When Sc3S2 (R-3c) is calculated with r2SCAN (remark: metallic, and in good metals electrons carry most of the heat), the B/G ratio is 3.12, the v_l is 6.27 km s⁻¹, the transverse sound velocity is 2.97 km s⁻¹, the mean sound speed is 3.34 km s⁻¹, the Debye temperature (Θ_D) is 367 K and the amorphous limit of the lattice thermal conductivity is 0.93 W/(m·K).

We ran r²SCAN+rVV10 on Zn2Ba3As4 (C2/m) (remark: metallic, and in good metals electrons carry most of the heat) and found that its B/G ratio is 1.62, its v_l is 3.90 km s⁻¹, its transverse sound velocity is 2.27 km s⁻¹, its mean sound speed is 2.51 km s⁻¹, its Debye temperature (Θ_D) is 248 K and its amorphous limit of the lattice thermal conductivity is 0.51 W/(m·K).

We ran r2SCAN on InPt2Mg3 (Fd-3m) (remark: metallic, and in good metals electrons carry most of the heat) and found that its B/G ratio is 2.83, its v_l is 4.04 km s⁻¹, its transverse sound velocity is 1.98 km s⁻¹, its mean sound speed is 2.22 km s⁻¹, its Debye temperature (Θ_D) is 248 K and its amorphous limit of the lattice thermal conductivity is 0.63 W/(m·K).

When CuRhSrAs2 (I-4m2) is calculated with r2SCAN (remark: metallic, and in good metals electrons carry most of the heat), the B/G ratio is 2.05, the v_l is 3.52 km s⁻¹, the transverse sound velocity is 1.91 km s⁻¹, the mean sound speed is 2.13 km s⁻¹, the Debye temperature (Θ_D) is 236 K and the amorphous limit of the lattice thermal conductivity is 0.56 W/(m·K).

When Cu2(OH)3Cl (Pnma) is calculated with r2SCAN, the B/G ratio is 2.98, the v_l is 5.29 km s⁻¹, the transverse sound velocity is 2.55 km s⁻¹, the mean sound speed is 2.86 km s⁻¹, the Debye temperature (Θ_D) is 390 K and the amorphous limit of the lattice thermal conductivity is 1.2 W/(m·K).

We ran r²SCAN+rVV10 on TaBa3As3O (Pnma) and found that its B/G ratio is 2.48, its v_l is 3.44 km s⁻¹, its transverse sound velocity is 1.76 km s⁻¹, its mean sound speed is 1.98 km s⁻¹, its Debye temperature (Θ_D) is 186 K and its amorphous limit of the lattice thermal conductivity is 0.39 W/(m·K).

When Nb2TaSe4S2 (Cm) is calculated with r²SCAN+rVV10, the B/G ratio is 1.77, the v_l is 3.64 km s⁻¹, the transverse sound velocity is 2.07 km s⁻¹, the mean sound speed is 2.30 km s⁻¹, the Debye temperature (Θ_D) is 246 K and the amorphous limit of the lattice thermal conductivity is 0.56 W/(m·K).

When Mg3PdGa3 (C2/m) is calculated with r2SCAN (remark: metallic, and in good metals electrons carry most of the heat), the B/G ratio is 1.86, the v_l is 4.67 km s⁻¹, the transverse sound velocity is 2.61 km s⁻¹, the mean sound speed is 2.91 km s⁻¹, the Debye temperature (Θ_D) is 331 K and the amorphous limit of the lattice thermal conductivity is 0.80 W/(m·K).

We ran r2SCAN on InPd4Mn (C2/m) (remark: metallic, and in good metals electrons carry most of the heat) and found that its B/G ratio is 3.30, its v_l is 4.48 km s⁻¹, its transverse sound velocity is 2.08 km s⁻¹, its mean sound speed is 2.35 km s⁻¹, its Debye temperature (Θ_D) is 279 K and its amorphous limit of the lattice thermal conductivity is 0.77 W/(m·K).

When Bi3LiO4Br2 (Amm2) is calculated with r2SCAN, the B/G ratio is 1.91, the v_l is 3.30 km s⁻¹, the transverse sound velocity is 1.84 km s⁻¹, the mean sound speed is 2.04 km s⁻¹, the Debye temperature (Θ_D) is 227 K and the amorphous limit of the lattice thermal conductivity is 0.54 W/(m·K).

When SnAgSbSe3 (P21/m) is calculated with r²SCAN+rVV10, the B/G ratio is 1.89, the v_l is 2.80 km s⁻¹, the transverse sound velocity is 1.56 km s⁻¹, the mean sound speed is 1.74 km s⁻¹, the Debye temperature (Θ_D) is 175 K and the amorphous limit of the lattice thermal conductivity is 0.38 W/(m·K).

When CaMg5In6 (Immm) is calculated with r2SCAN (remark: metallic, and in good metals electrons carry most of the heat), the B/G ratio is 2.21, the v_l is 3.78 km s⁻¹, the transverse sound velocity is 2.01 km s⁻¹, the mean sound speed is 2.24 km s⁻¹, the Debye temperature (Θ_D) is 233 K and the amorphous limit of the lattice thermal conductivity is 0.53 W/(m·K).

When Al2Pt2NiMnTi2 (P-4m2) is calculated with r2SCAN (remark: metallic, and in good metals electrons carry most of the heat), the B/G ratio is 2.44, the v_l is 5.62 km s⁻¹, the transverse sound velocity is 2.89 km s⁻¹, the mean sound speed is 3.24 km s⁻¹, the Debye temperature (Θ_D) is 402 K and the amorphous limit of the lattice thermal conductivity is 1.1 W/(m·K).

We ran r2SCAN on ZnAgLa (Imm2) (remark: metallic, and in good metals electrons carry most of the heat) and found that its B/G ratio is 3.52, its v_l is 3.35 km s⁻¹, its transverse sound velocity is 1.52 km s⁻¹, its mean sound speed is 1.71 km s⁻¹, its Debye temperature (Θ_D) is 179 K and its amorphous limit of the lattice thermal conductivity is 0.44 W/(m·K).

We ran r²SCAN+rVV10 on BeK2Te2 (Ibam) and found that its B/G ratio is 2.08, its v_l is 3.24 km s⁻¹, its transverse sound velocity is 1.75 km s⁻¹, its mean sound speed is 1.95 km s⁻¹, its Debye temperature (Θ_D) is 183 K and its amorphous limit of the lattice thermal conductivity is 0.37 W/(m·K).

We ran r2SCAN on In3Pt12W (P4/mmm) (remark: metallic, and in good metals electrons carry most of the heat) and found that its B/G ratio is 2.90, its v_l is 4.24 km s⁻¹, its transverse sound velocity is 2.06 km s⁻¹, its mean sound speed is 2.32 km s⁻¹, its Debye temperature (Θ_D) is 274 K and its amorphous limit of the lattice thermal conductivity is 0.73 W/(m·K).

We ran r²SCAN+rVV10 on C6H8Cl2N2O2Zn (Pc) and found that its B/G ratio is 2.32, its v_l is 3.73 km s⁻¹, its transverse sound velocity is 1.95 km s⁻¹, its mean sound speed is 2.18 km s⁻¹, its Debye temperature (Θ_D) is 289 K and its amorphous limit of the lattice thermal conductivity is 0.84 W/(m·K).

We ran r2SCAN on A-type terbium(III) oxide and found that its B/G ratio is 2.87, its v_l is 5.06 km s⁻¹, its transverse sound velocity is 2.47 km s⁻¹, its mean sound speed is 2.77 km s⁻¹, its Debye temperature (Θ_D) is 344 K and its amorphous limit of the lattice thermal conductivity is 0.97 W/(m·K).

We ran r2SCAN on Y6C3Te (P21/m) (remark: metallic, and in good metals electrons carry most of the heat) and found that its B/G ratio is 1.79, its v_l is 5.02 km s⁻¹, its transverse sound velocity is 2.84 km s⁻¹, its mean sound speed is 3.16 km s⁻¹, its Debye temperature (Θ_D) is 335 K and its amorphous limit of the lattice thermal conductivity is 0.76 W/(m·K).

When AlZnPtSr (R3m) is calculated with r2SCAN (remark: metallic, and in good metals electrons carry most of the heat), the B/G ratio is 2.19, the v_l is 3.99 km s⁻¹, the transverse sound velocity is 2.12 km s⁻¹, the mean sound speed is 2.37 km s⁻¹, the Debye temperature (Θ_D) is 249 K and the amorphous limit of the lattice thermal conductivity is 0.57 W/(m·K).

We ran r2SCAN on SrPd2S4 (P21/m) and found that its B/G ratio is 2.90, its v_l is 4.12 km s⁻¹, its transverse sound velocity is 2.00 km s⁻¹, its mean sound speed is 2.25 km s⁻¹, its Debye temperature (Θ_D) is 242 K and its amorphous limit of the lattice thermal conductivity is 0.59 W/(m·K).

We ran r2SCAN on Y2HfZrAs4 (P2/m) (remark: metallic, and in good metals electrons carry most of the heat) and found that its B/G ratio is 1.59, its v_l is 5.22 km s⁻¹, its transverse sound velocity is 3.06 km s⁻¹, its mean sound speed is 3.39 km s⁻¹, its Debye temperature (Θ_D) is 360 K and its amorphous limit of the lattice thermal conductivity is 0.80 W/(m·K).

We ran r2SCAN on Ca6O5F (C2/m) (remark: metallic, and in good metals electrons carry most of the heat) and found that its B/G ratio is 1.43, its v_l is 7.69 km s⁻¹, its transverse sound velocity is 4.62 km s⁻¹, its mean sound speed is 5.11 km s⁻¹, its Debye temperature (Θ_D) is 634 K and its amorphous limit of the lattice thermal conductivity is 1.6 W/(m·K).

We ran r2SCAN on IrAuS2 (R-3m) and found that its B/G ratio is 3.19, its v_l is 4.34 km s⁻¹, its transverse sound velocity is 2.04 km s⁻¹, its mean sound speed is 2.30 km s⁻¹, its Debye temperature (Θ_D) is 255 K and its amorphous limit of the lattice thermal conductivity is 0.65 W/(m·K).